formula, space group, method, result
Bi6ScNb3O18 (bismuth scandium niobium oxide), "P1, #1", DFT (r2SCAN), elastic tensor component C45 0.8 GPa; elastic tensor component C46 -1.6 GPa; elastic tensor component C56 -1.8 GPa
tetragonal WO3, P4/ncc, DFT (r2SCAN), energy separation ΔE to the next valence band 0.00 eV
Ba3Ge2Bi3, C2/m, r2SCAN+rVV10, density of states at the Fermi level with spin-orbit coupling 0.37 per eV per atom
CuMnFe4O8 (copper manganese iron oxide), "F-43m, #216", hybrid DFT (HSE06), calculated bandgap 1.62 eV